Calculated properties

Formula, System, Functional, Result
diamond(111) with one H on each top C atom, "etch step (*C)2CH2 → the surface without it + CH2(g) (CH2 leaving; once the site has reacted with 1 H2), in-plane cell area of 0.88 nm²", r2SCAN+rVV10, "ZPE correction to Ea -0.30 eV; zero-point contribution to the reaction energy, to separated products -0.40 eV"
H-terminated Si(111) (one H per surface Si atom), "etch step (*Si)3Si(OCH3) + H2O(g) → (*Si)2Si(OCH3)(OH) + *SiH (H2O breaking the Si-Si back bond), in-plane cell area of 1.15 nm²", r2SCAN+rVV10, ZPE correction to Ea (adsorbed state → TS) -0.11 eV; zero-point correction to the barrier measured from the separated reactants -0.05 eV; zero-point energy correction to the adsorption energy prior to reaction 0.06 eV; change in zero-point energy from the separated reactants to the product 0.01 eV